We ran PET-MAD-S 1.6 (machine-learned potential) on Ga₄PAs₂Sb (Pm) (-1.2% biaxial strain in the (001) plane) and found that its volume is 23.1 Å³ per atom.
We ran DFT-LDA on HgGeNAs (P3m1) and found that its volume is 19.1 Å³ per atom.